Compound & Symmetry & Case & Theory & Remark & Result \\
\hline
Na$_4$Pt$_3$TiO$_8$ & #12 & Pt vacancy, 4e site at (0.25, 0.25, 0), most favorable growth conditions for the defect & r2SCAN with HSE06 band edges & further charges may be stable & formation energy at the VBM for charge state -1 1.31 eV; formation energy at the VBM for charge state -2 2.43 eV \\
Ti$_3$W(PO$_4$)$_6$ & #146 & Ti vacancy, 3a site (0, 0, 0.22), most favorable growth conditions for the defect & r2SCAN with HSE06 band edges & further charges may be stable & formation energy at the VBM for charge state +4 5.98 eV; formation energy at the VBM for charge state +3 5.92 eV; formation energy at the VBM for charge state +2 7.06 eV; formation energy at the VBM for charge state +1 8.24 eV; formation energy at the VBM for charge state 0 9.67 eV; formation energy at the VBM for charge state -1 11.22 eV \\